First-principles data

r2SCAN+SOC gives hexagonal Mo1 N4 Nb3 (space group P-6m2) a DOS near E_F (about ±0.4 eV) of 0.319 states/eV per atom.

HSE06 gives N-site O in tetragonal N1 Zr2 (space group I4_1/amd) (1 in 10) a DOS near E_F (about ±0.4 eV) of 0.339 states/eV per atom.

HSE06 predicts that Te-site S (site 3 of 3) in monoclinic Sb3 Te4 Y8 (space group C2/m) (1 in 8) has a DOS near E_F (about ±0.4 eV) of 0.379 states/eV per atom.

PBEsol gives a neutral Co vacancy in CoPtNi3Al3 (space group P4mm) (32-atom cell) a DOS near E_F (about ±0.4 eV) of 0.741 states/eV per atom.

MS0 gives tetragonal Co4 Ni1 Si5 (space group P4/m) a DOS near E_F (about ±0.4 eV) of 0.432 states/eV per atom, a spin polarisation near the Fermi level of -31.77 % and a max. atomic spin moment m_s of 0.587 μ_B.

PBEsol predicts that O-site B in cubic Ca1 O4 Rh3 (space group Pm-3n) (1 in 16) has a DOS near E_F (about ±0.4 eV) of 0.841 states/eV per atom.

SOGGA predicts that Fe substituting for Ni in ScNi4Cd (space group F-43m) (1 in 16) has a DOS near E_F (about ±0.4 eV) of 0.798 states/eV per atom, a spin polarisation near the Fermi level of -12.35 %, a total spin magnetic moment of the cell of 3.366 μ_B and a max. atomic spin moment m_s of 2.355 μ_B.

r2SCAN gives Zr-site Sc in trigonal Bi2 Hf3 P2 Zr1 (space group P3m1) (1 in 4) a DOS near E_F (about ±0.4 eV) of 0.350 states/eV per atom.

r2SCAN+rVV10 predicts that Bi substituting for Zr in ZrTiTe4 (space group P2/m) (1 in 4) has a DOS near E_F (about ±0.4 eV) of 0.291 states/eV per atom.

LDA predicts that Zr substituting for Ti in L12 TiAl3 (space group Pm-3m) (1 in 8) has a DOS near E_F (about ±0.4 eV) of 0.546 states/eV per atom.

HSE12s predicts that cubic Li1 Mn3 Pt4 Sn4 (space group P-43m) has a DOS near E_F (about ±0.4 eV) of 0.414 states/eV per atom, a spin polarisation near the Fermi level of -11.23 %, a max. atomic spin moment m_s of 4.584 μ_B and a mixing energy relative to LiPtSn and MnPtSn in the F-43m structure of 6.464 meV per atom.

r2SCAN gives Cu-site Zn in trigonal CuSbF6 (cuprous hexafluoroantimonate) (space group P-31c) (1 in 6) a DOS near E_F (about ±0.4 eV) of 0.149 states/eV per atom.

HSE06 predicts that a neutral vacant Au site in trigonal Au2 La3 Mg3 Pd1 (space group P31m) (54-atom cell) has a DOS near E_F (about ±0.4 eV) of 0.720 states/eV per atom.

rVV10 predicts that tetragonal In1 Ni6 V1 (space group P4/mmm) (remark: doubtful: the average over energy may be far from the value at the Fermi level itself, and can even change the other way) has a DOS near E_F (about ±0.4 eV) of 0.692 states/eV per atom.

r2SCAN gives W substituting for Nb (site 2 of 2) in Nb2C (space group Pnma) (1 in 16) a DOS near E_F (about ±0.4 eV) of 0.334 states/eV per atom.

LDA gives a neutral Ti-on-Mo antisite defect (4-fold site) in monoclinic Ge3 Mo5 Si3 Ti5 (space group Cm) (32-atom cell) a DOS near E_F (about ±0.4 eV) of 0.540 states/eV per atom.